* Cs2PdI6 [I4/mmm], +0.5% biaxial strain in the (001) plane: GGA-PBEsol strain component in the direction normal to (001) -0.107 %
* La4PbSb2 [I-42d], +0.8% biaxial strain in the (001) plane: GGA-PBE strain component in the direction normal to (001) -0.490 %
* defect chalcopyrite CdGa2Se4 [I-4], -0.5% biaxial strain in the (001) plane: GGA-PBE strain component in the direction normal to (001) 0.543 %
* HfO2 [P42/nmc], +2% biaxial strain in the (001) plane: GGA-PBE strain component in the direction normal to (001) -0.717 %
* Cu2OSe [P-4m2], +1.6% biaxial strain in the (001) plane: GGA-PBE strain component in the direction normal to (001) -1.305 %
* HfGeO4 [P-42_1m], -1.2% biaxial strain in the (001) plane: GGA-PBEsol strain component in the direction normal to (001) 0.818 %
* alpha-cristobalite SiO2 [P41212], +1.2% biaxial strain in the (001) plane: GGA-PBEsol strain component in the direction normal to (001) 0.505 %
* Tl2MnGeTe4 [I-42m], +1.2% biaxial strain in the (001) plane: GGA-PBEsol strain component in the direction normal to (001) -0.875 %
* ErNbO4 [I-4m2], +4.5% biaxial strain in the (001) plane: GGA-PBEsol strain component in the direction normal to (001) -4.802 %
* Hf2Rh3Zn3 [P4mm], +0.5% biaxial strain in the (001) plane: GGA-PBE strain component in the direction normal to (001) -0.681 %
* Sr2ZrSnO6 [P4/m], +1% biaxial strain in the (001) plane: GGA-PBEsol strain component in the direction normal to (001) -0.594 %
* InHF2 [P4/mmm], -0.8% biaxial strain in the (001) plane: GGA-PBEsol strain component in the direction normal to (001) 0.194 %
* alpha-SnO [P4/nmm], -1.6% biaxial strain in the (001) plane: PBE+D3(BJ) strain component in the direction normal to (001) 1.031 %
* Ca3Cu2O4Cl2 [I4/mmm], +0.5% biaxial strain in the (001) plane: GGA-PBE strain component in the direction normal to (001) -0.853 %
* ordered Hf0.25Zr0.75N [P4/mmm], -1.2% biaxial strain in the (001) plane: GGA-PBE strain component in the direction normal to (001) 0.562 %
* Fe2Co3Pt3 [P-4m2], -0.8% biaxial strain in the (001) plane: GGA-PBE strain component in the direction normal to (001) 0.901 %
* ZrMoC2 [P4/mmm], +0.75% biaxial strain in the (001) plane: r²SCAN strain component in the direction normal to (001) -0.281 %
* TiVO4 [I-4m2], +3.6% biaxial strain in the (001) plane: GGA-PBE strain component in the direction normal to (001) -4.634 %
* LiMnAs [P4/nmm], +0.5% biaxial strain in the (001) plane: GGA-PBEsol strain component in the direction normal to (001) -0.324 %
* HfZrO4 [P-4m2], +0.5% biaxial strain in the (001) plane: GGA-PBEsol strain component in the direction normal to (001) -0.204 %
* TiNbCuAl5 [P4/mmm], +2% biaxial strain in the (001) plane: r²SCAN strain component in the direction normal to (001) -1.196 %
* TiNbN2 [P4/mmm], -1.6% biaxial strain in the (001) plane: GGA-PBEsol strain component in the direction normal to (001) 0.781 %
* ordered PbS0.5Se0.5 [P4/nmm], +1.5% biaxial strain in the (001) plane: r²SCAN strain component in the direction normal to (001) -0.313 %
* SnSi4Ge5 [I-4m2], -1.5% biaxial strain in the (001) plane: GGA-PBE strain component in the direction normal to (001) 1.077 %
* ReMoO6 [P4/nmm], -4.5% biaxial strain in the (001) plane: r²SCAN strain component in the direction normal to (001) 15.71 %
* ordered In0.5Al0.5P [P-4m2], -0.8% biaxial strain in the (001) plane: GGA-PBE strain component in the direction normal to (001) 0.828 %
* ordered AlAs0.25Sb0.75 [I-42m], +1.2% biaxial strain in the (001) plane: GGA-PBEsol strain component in the direction normal to (001) -1.234 %
* HfGeSi2O8 [I-4m2], -1.6% biaxial strain in the (001) plane: GGA-PBE strain component in the direction normal to (001) 1.272 %
* CuAu-ordered GaAs0.5Sb0.5, +1.2% biaxial strain in the (001) plane: r²SCAN strain component in the direction normal to (001) -1.027 %
* Pb3SnTi2O9 [P4mm], -0.5% biaxial strain in the (001) plane: GGA-PBEsol strain component in the direction normal to (001) 1.421 %
* Fe3Co2Ni [P4/mmm], +3% biaxial strain in the (001) plane: GGA-PBE strain component in the direction normal to (001) -4.431 %
* AgBiGe2P4 [I-4], +1% biaxial strain in the (001) plane: GGA-PBE strain component in the direction normal to (001) -1.695 %